Calculated properties

Crystal  System  Method  Breaking Ru-O bond distance at the TS [Å]  Rigid-slab imaginary frequency at the first-order saddle point, given as a positive number [cm⁻¹]  net atomic Bader charges summed over the adsorbate in the transition state [e]  ZPE difference between transition state and initial state [eV]
the reaction Ru(dmbd)(CO)3* → Ru(dmbd)(CO)2* + CO* on Ru(0001) precovered with 3.8 NH per nm²  1.59 nm² cell, dmbd: 2,3-dimethylbutadiene  rev-vdW-DF2  2.86  77  -1.01  -0.03